ωB97M-V//r2SCAN+rVV10 predicts that SiCl4 adsorbed on amorphous SiO2 (OSiMe3: 2.1 nm⁻², OH: 2.1 nm⁻²) (molecular adsorbate, areal density 0.69 nm⁻²) (remark: not checked against measurements; one small patch, and a learned potential made the glass) has an adsorption energy (negative if bound) of -0.52 eV.

DD-PBE0 gives interstitial O in amorphous In-Ga-Zn oxide (In:Ga:Zn = 1:3:2) (at a site where it rests at charge 0 as a peroxide ion, with O bonded to Ga at 1.88 Å, Zn at 2.08 Å, and O bonded to Ga at 1.84 Å, Fermi level at the conduction band minimum, against ½O2) (remark: a learned potential made the glass; not checked against measurements, and a related check on crystals missed; one site in one model) an energy required to form the defect in charge state 0 of 1.29 eV and an energy required to form the defect in charge state -2 of -2.30 eV.